With PBE, we obtain for L10 iron palladium (110) (5.7 Å film) an electron work function of 4.6 eV.
Calculations on a free-standing 2D crystal of MoSTe (R3m) (2 layers) with r2SCAN (remark: doubtful) yield an electron work function of 3.5 eV.
With LDA, we obtain for gold (100) (I4/mmm) (8.5 Å film) an electron work function of 5.3 eV. When Au (fcc, Fm-3m) is measured, the work function is 5.22 eV (single crystal, (100) face).
With LDA, we obtain for a free-standing 2D crystal of ordered Zr0.5Ti0.5SeTe (Pm) (3 layers) (remark: doubtful) an electron work function of 5.2 eV.
Calculations on TiW (010) (Cmmm) (9.0 Å film) with WC yield an electron work function of 4.7 eV.
With LDA, we obtain for the (110) surface of NbMoCr2N2 (P4mm) (8.5 Å film) (remark: doubtful) an electron work function of 4.1 eV.
Calculations on a (0001) film of Cu3Sn (about 9 Å thick, with Au for the outermost Sn) with LDA yield an electron work function of 5.2 eV.
Calculations on the (110) surface of TiNbGe4 (F222) (6.6 Å film) with PBEsol yield an electron work function of 4.5 eV.
Calculations on Zr2NbC2N (10-10) (P-3m1) (11.2 Å film) with r2SCAN+SOC yield an electron work function of 3.7 eV.
Calculations on the (100) surface of Sc4AlN5 (C2/m) (9.0 Å film) with PBEsol yield an electron work function of 3.4 eV.
Calculations on Ni2AuSn (001) (Cmcm) (8.6 Å film) with PBE yield an electron work function of 4.8 eV.
With PBE, we obtain for the (010) surface of orthorhombic Cu2GeSe3 (Imm2) (11.9 Å film) an electron work function of 4.8 eV.
With LDA, we obtain for a (010)-cut slab of Ti2GaSi (about 10 Å thick (on the ordered crystal's own axes), with Cd for the outermost Ga) (remark: doubtful) an electron work function of 4.4 eV.
Calculations on CoNiCuSn (010) (P21/m) (4.3 Å film) with PBE yield an electron work function of 4.5 eV.
With PBEsol, we obtain for a (111)-cut slab of iron (about 12 Å thick) an electron work function of 4.1 eV.
Calculations on Sc incorporated on the Ta sublattice in a sheet of tantalum disulfide (under +4% of biaxial strain in its plane, 1 in 12) with PBE yield an electron work function of 6.0 eV.